DFT results

| Compound | Space group | Case | Method | Remark | Surface energy σ [J m⁻²] |
|---|---|---|---|---|---|
| half-Heusler MnNiSb (110) surface | - | 8.2 Å film | DFT (PBEsol) | - | 1.44 |
| monoclinic InNb$_{2}$Ti$_{2}$ (010) surface | C2/m | 11.1 Å film | HSE12s | doubtful: it includes the strain energy of another functional's geometry | 2.06 |
| orthorhombic IrRu$_{3}$ (100) surface | Pmmn | 4.3 Å film | DFT-LDA | doubtful: it includes the strain energy of another functional's geometry | 3.30 |
| trigonal Pd$_{2}$LaBaSb$_{2}$ (11$\bar{2}$0) surface | P$\bar{3}$m1 | 9.1 Å film | r²SCAN+SOC | doubtful: it includes the strain energy of another functional's geometry | 0.87 |